Relaxed structures from a DFT study of interstitial H near the interface of SiO2 on Si(001) (model 2)

They can include metastable forms and reference structures, such as a clean host or a free molecule. Learned potentials proposed many of the starting structures, and made any amorphous part.

A periodic cell (H7O84Si167, charge -1), relaxed in HSE06:
258
Lattice="12.1738 0 0 0 12.1738 0 0.0833 -0.0539 29.9199" pbc="T T T"
H 12.102 8.162 0.066
Si 9.055 6.944 0.222
Si 7.035 10.747 0.553
Si 4.111 5.252 0.68
O 7.84 7.922 0.685
Si 0.938 0.408 0.836
O 8.607 5.567 0.939
H 3.534 1.23 1.148
Si 10.062 3.011 1.116
O 3.883 6.8 1.081
Si 11.149 7.75 1.109
Si 4.921 1.758 1.24
Si 0.021 4.103 1.241
O 2.049 11.429 1.166
Si 10.916 11.642 1.281
O 2.989 9.101 1.898
Si 7.315 8.843 1.956
Si 6.157 0.051 2.226
Si 8.739 4.594 2.25
Si 1.135 2.339 2.307
Si 4.745 3.76 2.379
Si 3.545 7.654 2.429
Si 9.927 1.149 2.499
Si 12.05 6.072 2.482
Si 10.995 9.652 2.48
Si 2.518 10.563 2.469
Si 6.743 4.273 3.546
Si 5.59 8.007 3.519
Si 7.935 0.662 3.648
Si 9.032 9.19 3.629
Si 4.36 11.495 3.623
Si 2.962 3.005 3.684
Si 1.797 6.679 3.712
Si 10.273 5.462 3.836
Si 0.64 10.22 3.837
Si 11.653 1.815 3.885
Si 6.132 6.127 4.902
Si 3.683 1.163 4.978
Si 7.311 2.478 4.998
Si 4.942 9.716 5.027
Si 8.494 10.994 5.026
Si 2.393 4.838 5.053
Si 9.638 7.354 5.052
Si 0.052 12.106 5.133
Si 10.973 3.656 5.165
Si 1.224 8.428 5.177
Si 4.292 5.478 6.308
Si 1.899 0.561 6.417
Si 5.489 1.828 6.353
Si 9.114 3.033 6.43
Si 7.857 6.704 6.407
Si 11.502 7.886 6.436
Si 3.106 9.093 6.407
Si 6.708 10.359 6.411
Si 10.339 11.537 6.405
Si 0.62 4.271 6.488
Si 6.097 0.01 7.739
Si 4.883 3.658 7.714
Si 3.682 7.269 7.745
Si 9.742 1.19 7.76
Si 1.255 2.397 7.767
Si 8.502 4.875 7.763
Si 12.144 6.088 7.818
Si 7.279 8.527 7.77
Si 10.94 9.726 7.78
Si 2.485 10.919 7.773
Si 7.925 0.58 9.105
Si 11.59 1.771 9.111
Si 3.071 3.035 9.112
Si 6.688 4.253 9.118
Si 1.835 6.714 9.118
Si 5.464 7.916 9.131
Si 9.111 9.113 9.119
Si 0.623 10.328 9.11
Si 4.293 11.568 9.117
Si 10.321 5.458 9.152
Si 7.291 2.391 10.448
Si 2.445 4.872 10.449
Si 3.671 1.2 10.485
Si 10.949 3.591 10.452
Si 6.095 6.097 10.472
Si 9.728 7.312 10.486
Si 1.228 8.533 10.503
Si 4.867 9.754 10.487
Si 8.525 10.937 10.479
Si 12.2 12.129 10.503
Si 5.494 1.792 11.847
Si 9.122 2.949 11.794
Si 0.605 4.244 11.773
Si 4.267 5.49 11.815
Si 7.907 6.731 11.841
Si 11.548 7.93 11.847
Si 6.695 10.369 11.829
Si 1.867 0.55 11.867
Si 3.043 9.182 11.865
Si 10.365 11.487 11.851
Si 1.256 2.432 13.115
Si 8.505 4.815 13.061
Si 12.128 6.058 13.119
Si 3.688 7.34 13.149
Si 9.704 1.115 13.184
Si 4.902 3.654 13.151
Si 7.324 8.595 13.205
Si 6.028 12.132 13.241
Si 10.982 9.714 13.312
Si 2.454 10.942 13.352
Si 11.598 1.766 14.402
Si 10.271 5.415 14.437
Si 1.793 6.738 14.383
Si 3.083 3.032 14.478
Si 6.744 4.263 14.49
Si 5.491 8.014 14.525
Si 7.869 0.502 14.579
Si 9.117 9.167 14.669
Si 4.309 11.461 14.746
Si 0.61 10.328 14.754
Si 10.971 3.563 15.721
Si 2.547 4.973 15.674
Si 7.398 2.438 15.82
Si 6.342 6.209 15.75
Si 9.368 7.11 15.822
Si 3.681 1.268 15.919
Si 12.161 0.135 15.979
Si 1.095 8.323 15.978
Si 8.468 10.965 16.147
Si 4.698 9.523 16.169
O 7.85 6.641 16.386
Si 0.596 4.456 16.892
Si 4.276 5.983 16.984
Si 9.356 2.583 17.141
Si 11.406 7.241 17.082
Si 10.108 0.265 17.195
Si 5.573 1.966 17.176
Si 1.804 0.914 17.301
O 11.955 5.758 17.479
Si 6.686 9.921 17.471
Si 2.846 7.792 17.565
O 5.355 3.275 18.116
O 6.041 0.798 18.19
H 1.95 6.72 18.19
H 2.167 11.97 18.206
Si 1.469 3.003 18.463
O 11.273 7.936 18.539
O 9.146 3.335 18.614
Si 4.293 4.371 18.655
O 2.908 3.581 18.974
O 3.136 8.633 18.972
Si 6.034 11.568 18.975
O 10.037 10.15 19.08
Si 7.225 8.418 19.327
Si 10.543 11.657 19.346
O 6.256 7.101 19.486
O 8.791 7.932 19.491
Si 10.247 8.632 19.54
O 4.565 11.389 19.649
O 0.509 2.946 19.771
O 12.105 11.733 19.828
O 4.842 4.941 20.07
Si 8.93 3.179 20.212
O 7.107 11.67 20.195
O 7.932 1.949 20.498
H 6.921 9.227 20.53
O 9.68 0.026 20.61
Si 5.381 6.349 20.637
Si 3.001 8.362 20.559
O 2.361 0.018 20.819
O 10.346 2.871 20.921
Si 8.154 0.425 20.979
O 8.272 4.465 20.956
O 1.488 7.959 20.982
O 11.002 8.674 20.963
Si 3.699 11.283 20.994
O 4.104 7.266 21.052
Si 11.928 2.766 21.171
Si 0.78 12.124 21.158
O 3.314 9.754 21.311
Si 12.225 7.936 21.717
O 0.217 1.336 21.762
O 11.753 6.397 21.809
O 6.328 5.957 21.907
O 4.59 11.78 22.243
O 0.127 3.87 22.274
Si 7.364 4.763 22.274
O 0.63 10.997 22.282
H 7.969 0.281 22.426
O 6.611 3.396 22.739
Si 12.024 5.298 22.941
O 0.115 8.65 23.183
O 8.264 5.202 23.558
Si 12.226 10.225 23.552
O 1.159 5.775 23.736
Si 4.618 0.034 23.787
O 4.976 1.599 23.807
O 10.717 10.759 23.806
O 10.823 5.312 24.008
Si 6.138 2.66 24.098
O 3.166 11.927 24.44
Si 9.435 4.801 24.605
O 5.728 11.416 24.641
O 7.355 1.881 24.845
O 9.576 3.192 24.758
O 8.218 10.652 24.802
O 0.978 10.515 24.856
O 3.24 5.211 25.036
O 5.593 6.388 24.959
O 6.333 8.899 24.973
Si 9.739 11.109 25.039
O 5.523 3.783 25.073
O 9.677 0.55 25.241
Si 1.657 5.401 25.206
Si 6.736 10.409 25.367
Si 8.856 1.931 25.456
Si 4.754 5.116 25.498
Si 2.39 10.992 25.491
O 0.983 3.98 25.64
Si 6.044 7.62 25.894
O 3.304 9.72 25.897
O 9.191 5.482 26.06
O 1.285 6.62 26.211
O 10.321 10.196 26.238
O 2.906 2.441 26.601
O 7.368 7.249 26.738
Si 1.378 2.915 26.798
O 0.449 1.565 26.852
O 4.855 7.927 26.941
O 2.141 11.763 26.885
O 8.792 2.229 27.04
O 6.67 10.554 26.997
O 4.75 5.166 27.114
H 3.626 2.67 27.193
Si 8.276 6.031 27.277
Si 3.728 9.012 27.296
O 12.024 8.51 27.508
Si 1.095 7.436 27.597
Si 11.134 9.882 27.584
Si 0.906 0.234 27.689
O 7.31 4.816 27.768
O 2.427 8.303 27.936
O 12.013 11.212 27.872
O 5.431 2.923 28.096
O 1.145 3.703 28.172
Si 5.777 4.513 28.157
O 5.499 0.298 28.289
O 4.419 10.062 28.33
Si 5.833 10.874 28.373
O 9.29 0.161 28.528
O 9.141 6.592 28.532
Si 8.881 1.725 28.554
O 0.922 6.288 28.744
O 10.011 9.796 28.771
Si 5.862 1.679 29.056
O 1.278 0.734 29.186
O 7.454 1.822 29.298
Si 1.307 4.801 29.321
O 9.87 2.654 29.427
O 5.484 5.128 29.611
Si 9.401 11.096 29.604
O 2.873 4.739 29.782

A periodic cell (H7O84Si167, net moment 1 μB), relaxed in HSE06:
258
Lattice="12.1738 0 0 0 12.1738 0 0.0833 -0.0539 29.9199" pbc="T T T"
H 12.102 8.163 0.071
Si 9.049 6.945 0.224
Si 7.03 10.751 0.549
Si 4.111 5.258 0.688
O 7.837 7.926 0.689
Si 0.935 0.409 0.839
O 8.601 5.571 0.947
Si 10.057 3.012 1.114
O 3.891 6.806 1.091
Si 11.145 7.751 1.11
H 3.532 1.233 1.164
Si 4.919 1.762 1.246
Si 0.016 4.104 1.241
O 2.047 11.433 1.175
Si 10.913 11.643 1.283
O 2.987 9.103 1.909
Si 7.312 8.848 1.957
Si 6.156 0.053 2.227
Si 1.131 2.341 2.309
Si 8.735 4.594 2.253
Si 4.742 3.763 2.386
Si 3.545 7.658 2.437
Si 9.925 1.151 2.501
Si 12.045 6.072 2.485
Si 10.993 9.652 2.482
Si 2.516 10.566 2.476
Si 5.59 8.011 3.527
Si 6.74 4.275 3.552
Si 9.03 9.192 3.633
Si 4.361 11.497 3.627
Si 7.933 0.662 3.651
Si 2.957 3.007 3.688
Si 1.793 6.68 3.715
Si 10.269 5.46 3.84
Si 0.636 10.22 3.842
Si 11.65 1.816 3.888
Si 6.131 6.13 4.907
Si 3.681 1.165 4.979
Si 7.309 2.478 5.002
Si 4.941 9.719 5.034
Si 8.494 10.995 5.031
Si 2.39 4.84 5.058
Si 9.635 7.354 5.055
Si 0.05 12.106 5.137
Si 10.971 3.656 5.171
Si 1.221 8.429 5.181
Si 4.291 5.481 6.312
Si 1.9 0.56 6.419
Si 5.486 1.83 6.355
Si 9.111 3.031 6.436
Si 7.856 6.705 6.414
Si 11.498 7.885 6.439
Si 3.103 9.094 6.413
Si 6.709 10.359 6.417
Si 10.338 11.539 6.412
Si 0.618 4.273 6.493
Si 6.092 0.012 7.74
Si 4.883 3.661 7.717
Si 9.74 1.19 7.769
Si 1.257 2.396 7.766
Si 8.501 4.874 7.768
Si 12.141 6.09 7.825
Si 3.682 7.271 7.751
Si 7.281 8.529 7.78
Si 10.936 9.724 7.785
Si 2.481 10.918 7.78
Si 7.915 0.578 9.109
Si 11.596 1.775 9.11
Si 3.07 3.037 9.112
Si 6.688 4.252 9.124
Si 1.835 6.715 9.123
Si 5.465 7.917 9.14
Si 9.112 9.116 9.133
Si 0.617 10.325 9.115
Si 4.293 11.568 9.122
Si 10.317 5.458 9.159
Si 3.667 1.201 10.483
Si 7.292 2.389 10.452
Si 10.962 3.595 10.454
Si 2.446 4.872 10.453
Si 6.1 6.098 10.479
Si 9.73 7.312 10.499
Si 1.229 8.533 10.51
Si 4.869 9.756 10.498
Si 8.511 10.94 10.491
Si 12.184 12.126 10.501
Si 1.853 0.55 11.849
Si 5.489 1.792 11.848
Si 9.136 2.94 11.783
Si 0.612 4.251 11.788
Si 4.273 5.478 11.815
Si 7.91 6.728 11.856
Si 11.556 7.926 11.858
Si 3.046 9.185 11.872
Si 6.689 10.359 11.859
Si 10.341 11.511 11.858
Si 8.543 4.805 13.042
Si 1.24 2.416 13.106
Si 3.69 7.331 13.143
Si 9.689 1.134 13.218
Si 4.907 3.649 13.159
Si 12.16 6.07 13.152
Si 7.329 8.584 13.244
Si 10.954 9.725 13.285
Si 2.43 10.951 13.342
Si 6.036 12.142 13.256
Si 11.588 1.801 14.428
Si 10.29 5.41 14.443
Si 1.832 6.76 14.425
Si 3.072 3.009 14.453
Si 6.786 4.243 14.458
Si 5.487 7.939 14.548
Si 7.845 0.531 14.628
Si 9.133 9.162 14.691
Si 0.555 10.381 14.71
Si 4.27 11.54 14.738
Si 2.55 4.924 15.655
Si 10.971 3.592 15.774
Si 6.424 6.145 15.752
Si 9.424 7.098 15.835
Si 7.371 2.479 15.882
Si 1.083 8.422 15.941
Si 12.125 0.15 15.986
Si 3.663 1.311 15.972
Si 4.854 9.619 16.095
Si 8.47 10.962 16.154
O 7.904 6.617 16.406
Si 0.626 4.468 16.928
Si 4.475 5.403 16.9
Si 11.48 7.282 17.112
Si 10.087 0.259 17.229
Si 9.347 2.591 17.183
H 3.639 7.1 17.179
Si 1.767 0.904 17.314
Si 5.579 1.904 17.264
Si 3.061 8.543 17.275
O 12.167 5.864 17.539
Si 6.76 9.848 17.529
O 6.163 0.561 17.961
H 2.135 11.949 18.205
Si 1.422 2.973 18.503
O 11.322 8.031 18.533
O 5.336 2.861 18.568
O 9.14 3.339 18.654
Si 4.331 4.112 18.792
O 2.921 8.718 18.898
Si 6.052 11.499 18.985
O 2.849 3.521 19.078
O 9.931 10.139 19.148
Si 7.274 8.299 19.317
O 6.277 7.008 19.441
Si 10.496 11.636 19.383
O 8.841 7.823 19.453
Si 10.247 8.623 19.556
O 4.549 11.439 19.608
O 0.395 2.924 19.755
O 12.061 11.682 19.85
O 4.807 4.899 20.116
O 7.079 11.665 20.227
Si 8.886 3.187 20.25
O 7.882 1.952 20.505
Si 2.948 8.4 20.489
H 6.982 9.123 20.515
O 9.647 0.05 20.631
Si 5.356 6.329 20.607
O 2.327 0.022 20.784
O 4.077 7.295 20.879
Si 8.119 0.437 21.008
O 10.284 2.878 20.994
O 8.212 4.479 20.963
O 1.466 7.973 20.966
O 10.984 8.661 20.98
Si 3.682 11.314 20.964
Si 11.873 2.753 21.192
O 3.323 9.769 21.242
Si 0.753 12.106 21.164
Si 12.215 7.929 21.731
O 0.178 1.318 21.756
O 11.761 6.386 21.8
O 6.278 5.987 21.906
O 4.562 11.8 22.218
O 0.123 3.86 22.271
Si 7.316 4.788 22.291
O 0.644 10.987 22.296
H 7.933 0.297 22.453
O 6.565 3.422 22.754
Si 12.011 5.288 22.943
O 0.112 8.645 23.19
O 8.23 5.227 23.561
Si 12.221 10.221 23.567
O 1.14 5.77 23.741
Si 4.603 0.033 23.773
O 4.956 1.598 23.8
O 10.713 10.76 23.805
O 10.792 5.309 23.984
Si 6.108 2.665 24.111
O 3.155 11.913 24.426
Si 9.408 4.809 24.601
O 5.723 11.405 24.6
O 9.541 3.199 24.744
O 7.331 1.882 24.843
O 8.21 10.646 24.795
O 0.971 10.508 24.869
O 3.222 5.222 25.041
O 5.582 6.38 24.968
O 6.32 8.893 24.968
Si 9.727 11.112 25.037
O 5.492 3.775 25.094
O 9.657 0.555 25.225
Si 1.639 5.404 25.215
Si 6.723 10.406 25.354
Si 8.834 1.934 25.451
Si 4.733 5.117 25.514
Si 2.386 10.991 25.497
O 0.961 3.986 25.647
Si 6.035 7.619 25.897
O 3.301 9.723 25.902
O 9.179 5.488 26.058
O 1.266 6.628 26.211
O 10.315 10.208 26.239
O 2.901 2.457 26.572
O 7.362 7.255 26.739
Si 1.372 2.918 26.799
O 0.442 1.57 26.86
O 4.847 7.927 26.945
O 2.139 11.776 26.883
O 8.782 2.229 27.036
O 6.647 10.567 26.981
O 4.729 5.172 27.129
H 3.615 2.644 27.186
Si 8.265 6.034 27.278
Si 3.721 9.011 27.302
O 12.014 8.514 27.51
Si 1.084 7.44 27.6
Si 11.128 9.887 27.585
Si 0.902 0.238 27.693
O 7.296 4.819 27.762
O 2.417 8.304 27.939
O 12.012 11.214 27.874
O 5.419 2.925 28.101
O 1.162 3.7 28.179
Si 5.765 4.515 28.162
O 5.484 0.301 28.293
O 4.411 10.061 28.336
Si 5.822 10.879 28.368
O 9.288 0.165 28.528
O 9.131 6.589 28.535
Si 8.873 1.728 28.552
O 0.914 6.288 28.744
O 10.004 9.801 28.772
Si 5.853 1.682 29.059
O 1.278 0.733 29.19
O 7.447 1.821 29.296
Si 1.306 4.804 29.324
O 9.86 2.658 29.427
O 5.483 5.127 29.62
Si 9.396 11.101 29.604
O 2.868 4.751 29.799

A periodic cell (H6O84Si167), relaxed in r2SCAN:
257
Lattice="12.1738 0 0 0 12.1738 0 0.0833 -0.0539 29.9199" pbc="T T T"
H 12.108 8.191 0.059
Si 9.053 6.973 0.22
Si 7.012 10.761 0.547
Si 4.079 5.259 0.666
O 7.833 7.952 0.674
Si 0.921 0.419 0.809
O 8.586 5.594 0.93
H 3.511 1.245 1.116
Si 10.035 3.021 1.084
O 3.824 6.808 1.058
Si 11.149 7.774 1.097
O 2.029 11.437 1.147
Si 4.897 1.773 1.219
Si 12.17 4.114 1.227
Si 10.893 11.658 1.255
Si 7.294 8.861 1.949
O 2.963 9.116 1.889
Si 6.129 0.069 2.216
Si 8.712 4.606 2.231
Si 1.111 2.349 2.292
Si 4.716 3.774 2.368
Si 3.514 7.664 2.414
Si 9.9 1.165 2.476
Si 12.032 6.086 2.469
Si 10.975 9.675 2.468
Si 2.494 10.581 2.46
Si 6.715 4.293 3.533
Si 5.562 8.017 3.505
Si 7.91 0.683 3.636
Si 9.011 9.211 3.624
Si 4.333 11.517 3.616
Si 2.933 3.024 3.676
Si 1.771 6.697 3.709
Si 10.248 5.478 3.823
Si 0.614 10.246 3.831
Si 11.624 1.832 3.871
Si 6.105 6.146 4.897
Si 3.654 1.185 4.974
Si 7.286 2.5 4.99
Si 2.368 4.857 5.05
Si 9.614 7.372 5.046
Si 4.914 9.733 5.014
Si 8.469 11.017 5.02
Si 0.024 12.13 5.13
Si 10.949 3.676 5.157
Si 1.195 8.453 5.17
Si 5.463 1.854 6.348
Si 4.265 5.503 6.307
Si 1.87 0.591 6.417
Si 9.088 3.061 6.426
Si 7.83 6.729 6.405
Si 11.474 7.915 6.435
Si 3.076 9.121 6.4
Si 6.678 10.383 6.402
Si 10.31 11.568 6.407
Si 0.593 4.296 6.485
Si 6.068 0.035 7.736
Si 4.856 3.684 7.715
Si 3.65 7.3 7.739
Si 9.713 1.223 7.765
Si 1.227 2.427 7.771
Si 8.475 4.901 7.766
Si 12.118 6.118 7.817
Si 7.253 8.558 7.768
Si 10.911 9.758 7.783
Si 2.459 10.948 7.772
Si 7.89 0.613 9.109
Si 11.561 1.811 9.119
Si 3.042 3.068 9.117
Si 6.659 4.279 9.124
Si 1.807 6.749 9.121
Si 5.429 7.952 9.123
Si 9.079 9.155 9.127
Si 0.598 10.366 9.112
Si 4.264 11.605 9.122
Si 10.293 5.496 9.155
Si 12.176 -0.006 10.51
Si 3.639 1.236 10.498
Si 7.251 2.416 10.463
Si 10.921 3.635 10.461
Si 2.418 4.909 10.454
Si 6.06 6.136 10.463
Si 9.699 7.355 10.491
Si 1.201 8.573 10.507
Si 4.841 9.79 10.489
Si 8.5 10.982 10.495
Si 9.087 2.986 11.794
Si 0.58 4.291 11.786
Si 4.244 5.523 11.819
Si 7.865 6.776 11.83
Si 6.662 10.411 11.84
Si 1.833 0.605 11.885
Si 5.447 1.834 11.88
Si 11.519 7.985 11.855
Si 3.017 9.229 11.872
Si 10.347 11.538 11.868
Si 8.435 4.854 13.039
Si 1.228 2.49 13.143
Si 12.1 6.115 13.123
Si 3.66 7.378 13.144
Si 9.704 1.175 13.199
Si 4.859 3.704 13.193
Si 7.325 8.644 13.212
Si 5.997 -0.009 13.269
Si 10.964 9.768 13.336
Si 2.405 10.984 13.363
Si 10.2 5.462 14.385
Si 1.771 6.799 14.389
Si 11.577 1.863 14.454
Si 3.036 3.106 14.531
Si 6.717 4.294 14.523
Si 5.496 8.01 14.508
Si 7.863 0.536 14.565
Si 9.111 9.199 14.701
Si 0.581 10.395 14.796
Si 4.229 11.561 14.775
Si 10.905 3.686 15.743
Si 2.473 5.048 15.734
Si 7.398 2.445 15.818
Si 6.344 6.245 15.792
Si 9.388 7.133 15.825
Si 12.137 0.216 16.019
Si 3.632 1.357 15.995
Si 1.121 8.387 16.019
Si 4.832 9.617 16.123
Si 8.469 11.02 16.142
O 7.86 6.688 16.419
Si 0.385 4.887 16.875
Si 4.212 6.1 16.997
Si 11.526 7.063 17.03
Si 10.088 0.288 17.23
Si 5.576 2.03 17.185
Si 9.332 2.613 17.169
Si 3.196 8.263 17.318
Si 1.746 1.036 17.386
Si 6.72 10.04 17.545
O 5.447 3.452 17.971
O 5.954 0.939 18.326
O 0.531 4.161 18.349
H 2.128 12.083 18.275
O 9.059 3.341 18.633
Si 4.372 4.468 18.629
O 11.377 7.387 18.637
O 10.651 9.924 18.744
Si 1.552 2.983 18.812
O 3.04 3.603 18.919
O 3.015 8.515 18.939
Si 5.955 11.667 19.04
O 8.919 8.039 19.347
Si 7.344 8.485 19.33
Si 10.653 11.473 19.253
Si 10.479 8.469 19.426
O 6.384 7.16 19.464
O 4.465 11.391 19.631
O 12.129 11.839 19.845
O 4.981 4.971 20.038
Si 9.098 3.082 20.234
O 1.087 2.663 20.32
O 6.954 11.721 20.313
Si 3.02 8.295 20.55
O 9.589 11.634 20.474
O 8.252 1.763 20.588
O 10.633 2.796 20.643
Si 5.52 6.377 20.613
H 7.107 9.248 20.575
O 11.103 8.574 20.905
O 2.331 0.014 20.956
Si 8.247 0.205 21.006
O 4.222 7.284 20.997
O 1.557 7.8 21.035
Si 3.663 11.26 21.028
O 8.46 4.321 21.07
O 3.281 9.713 21.261
Si 0.743 12.052 21.254
Si 12.051 2.611 21.38
Si 0.091 7.801 21.731
O 6.49 5.949 21.848
O 11.768 6.261 21.796
O 0.067 1.137 22.029
O 0.596 10.771 22.199
Si 7.445 4.704 22.292
O 4.613 11.699 22.253
H 8.165 0.048 22.458
O 12.166 3.726 22.521
O 6.599 3.372 22.695
Si 12 5.242 23.018
O 0.086 8.505 23.206
Si 12.203 10.095 23.538
O 8.262 5.147 23.623
O 1.177 5.739 23.731
Si 4.615 0.003 23.791
O 4.981 1.571 23.781
O 10.706 10.672 23.781
Si 6.154 2.628 24.069
O 10.815 5.385 24.091
O 3.143 11.9 24.409
Si 9.453 4.774 24.662
O 5.713 11.406 24.677
O 7.398 1.847 24.769
O 9.639 3.162 24.754
O 0.974 10.444 24.815
O 8.21 10.643 24.79
O 5.593 6.369 24.929
O 3.261 5.146 25.014
O 6.33 8.882 24.969
Si 9.742 11.07 25.02
O 5.567 3.751 25.064
O 9.714 0.516 25.212
Si 1.683 5.371 25.205
Si 8.886 1.897 25.424
Si 6.736 10.39 25.376
Si 4.779 5.083 25.48
Si 2.376 10.949 25.462
O 0.984 3.961 25.635
Si 6.039 7.595 25.883
O 3.308 9.689 25.869
O 9.198 5.423 26.122
O 1.328 6.604 26.201
O 10.314 10.162 26.227
O 2.897 2.411 26.627
O 7.363 7.214 26.726
O 0.433 1.538 26.82
Si 1.363 2.89 26.797
O 4.851 7.902 26.935
O 2.116 11.723 26.854
O 8.766 2.204 27.004
O 6.687 10.529 27.008
O 4.768 5.161 27.096
H 3.617 2.68 27.208
Si 8.272 6.014 27.305
Si 3.725 8.994 27.281
O 12.016 8.485 27.488
Si 1.098 7.422 27.585
Si 11.123 9.855 27.579
Si 0.891 0.211 27.665
O 7.319 4.8 27.819
O 2.421 8.299 27.937
O 11.996 11.191 27.869
O 5.418 2.922 28.088
O 1.1 3.676 28.169
Si 5.772 4.511 28.166
O 5.489 0.295 28.264
O 4.407 10.058 28.309
Si 5.823 10.869 28.366
O 9.276 0.144 28.491
Si 8.867 1.713 28.525
O 9.145 6.617 28.533
O 0.906 6.276 28.73
O 9.993 9.775 28.765
Si 5.851 1.674 29.041
O 1.275 0.731 29.156
O 7.447 1.814 29.285
Si 1.286 4.786 29.306
O 9.861 2.65 29.392
O 5.463 5.144 29.611
Si 9.381 11.089 29.581
O 2.861 4.718 29.745
